Simulation summary

formula	space group	case	functional	remark	result	measured
tetragonal BaC₂	I4/mmm	-	PET-OMat (a learned potential that was trained on PBE), at its own relaxed structure and not DFT's	-	heat of formation 0.08 eV per atom	formation enthalpy -74.057 kJ/mol, or -0.25585 eV/atom (298 K)
holmium orthoferrite (FeHoO₃)	-	on the r2SCAN+rVV10 structure	HSE06 hybrid DFT	on the structure from r²SCAN+rVV10	optical dielectric constant 4.97	-